Simulation summary

PBEsol gives DyCuPb [No. 93] a density of 9.754 g/cm³, a mean distance to the nearest neighbour of 2.876 Å, a lattice constant a of 6.665 Å and a lattice constant c of 6.643 Å.
r²SCAN gives SbAlO$_3$ [No. 160] a density of 5.760 g/cm³, a mean distance to the nearest neighbour of 1.891 Å, a lattice constant a of 5.387 Å, a lattice constant c of 6.772 Å and a mean distance from the Sb site to its 6 nearest neighbours of 2.438 Å.
r²SCAN predicts that Ga$_3$NAs$_2$ [No. 44] has a density of 5.626 g/cm³, a mean distance to the nearest neighbour of 2.137 Å, a lattice constant a of 3.740 Å, a lattice constant b of 11.27 Å, a lattice constant c of 5.225 Å and a mean distance from the Ga site to its first shell of neighbours of 2.043 Å.
PBEsol gives LuCoAl$_2$ [No. 63] a density of 7.286 g/cm³, a mean distance to the nearest neighbour of 2.500 Å, a lattice constant a of 3.965 Å, a lattice constant b of 9.541 Å, a lattice constant c of 6.936 Å and a mean distance from the Lu site to its 13 nearest neighbours of 3.022 Å.
r²SCAN gives ZrTaNbSb [I4/mmm] a density of 10.18 g/cm³, a mean distance to the nearest neighbour of 2.962 Å, a lattice constant a of 5.095 Å, a lattice constant c of 12.23 Å and a mean distance from the Ta site to its 10 nearest neighbours of 2.989 Å.
r²SCAN predicts that Hf$_5$Mn$_3$ [No. 123] has a density of 12.74 g/cm³, a mean distance to the nearest neighbour of 2.691 Å, a lattice constant a of 3.188 Å, a lattice constant c of 13.56 Å and a mean distance from the Hf site to its first shell of neighbours of 3.031 Å.
r²SCAN gives CaYLi$_2$In$_2$ [No. 164] a density of 4.075 g/cm³, a mean distance to the nearest neighbour of 3.012 Å, a lattice constant a of 4.925 Å, a lattice constant c of 7.227 Å and a mean distance from the In site to its 3 nearest neighbours of 2.845 Å.
HSE06 predicts that ScZrNO$_2$ [No. 74] has a density of 4.908 g/cm³, a mean distance to the nearest neighbour of 2.054 Å, a lattice constant a of 5.655 Å, a lattice constant b of 8.109 Å, a lattice constant c of 5.377 Å and a mean distance from the Zr site to its 6 nearest neighbours of 2.121 Å.
r²SCAN predicts that Pd$_4$CuAu [No. 12] has a density of 12.74 g/cm³, a mean distance to the nearest neighbour of 2.706 Å, a lattice constant a of 8.751 Å, a lattice constant b of 3.938 Å, a lattice constant c of 5.496 Å and a β of the conventional cell of 109.3 °.
r²SCAN gives Ba$_2$Ag$_4$Sn$_3$P [No. 115] a density of 7.046 g/cm³, a mean distance to the nearest neighbour of 2.941 Å, a lattice constant a of 4.819 Å, a lattice constant c of 11.09 Å and a mean distance from the P site to its 4 nearest neighbours of 2.750 Å.
r²SCAN gives Al$_5$Sb$_4$As [No. 166] a density of 5.168 g/cm³, a mean distance to the nearest neighbour of 2.788 Å, a lattice constant a of 3.927 Å, a lattice constant c of 50.29 Å and a mean distance from the Sb site to its 6 nearest neighbours of 2.857 Å.
r²SCAN gives Ga$_5$Sb$_3$Se$_3$ [No. 25] a density of 5.098 g/cm³, a mean distance to the nearest neighbour of 2.478 Å, a lattice constant a of 4.166 Å, a lattice constant b of 12.42 Å, a lattice constant c of 5.984 Å and a mean distance from the Sb site to its 4 nearest neighbours of 2.629 Å.
r²SCAN gives Li$_8$Ge [No. 139] a density of 1.344 g/cm³.
r²SCAN gives Ba4ZnAg2Al [C2] a density of 4.889 g/cm³, a mean distance to the nearest neighbour of 3.053 Å, a lattice constant a of 9.635 Å, a lattice constant b of 23.71 Å, a lattice constant c of 7.010 Å and a β of the conventional cell of 133.3 °.
HSE06+D3 gives C$_8$H$_{26}$B$_2$N$_4$ [No. 2] a density of 1.120 g/cm³, a mean distance to the nearest neighbour of 1.139 Å, a lattice constant a of 5.952 Å, a lattice constant b of 6.525 Å, a lattice constant c of 8.211 Å and a mean distance from the B site to its first shell of neighbours of 1.211 Å.
r²SCAN predicts that Li$_2$UO$_4$ [No. 65] has a density of 5.862 g/cm³, a mean distance to the nearest neighbour of 2.027 Å, a lattice constant b of 8.384 Å, a lattice constant c of 3.489 Å and a mean distance from the Li site to its 6 nearest neighbours of 2.254 Å.